DFT results

the reaction Hf(N(CH3)2)3(NH2)* → Hf(HN(CH3)2)(N(CH3)2)2(NH)* on Hf/N-terminated HfN(100) was studied in r2SCAN+rVV10//rev-vdW-DF2 (remark: the same calculation in rev-vdW-DF2 missed its lab check), where its activation barrier from the adsorbed reactant equals 1.56 eV.

Within optB88-vdW//rev-vdW-DF2, the bond-breaking step H₂O* → OH* + H* on oxygen-precovered rhodium (211), 7.5 O nm⁻² (lateral cell area: 1.07 nm²) (remark: the same calculation in rev-vdW-DF2 missed its lab check on clean surfaces' barriers) is found to have an activation barrier from the adsorbed reactant of 1.16 eV, a reverse activation barrier from the separately adsorbed products of 0.95 eV, an energy of the transition state relative to the gas-phase reactant of 0.61 eV and an energy of the transition state less that on the clean surface, both relative to the gas of 0.57 eV.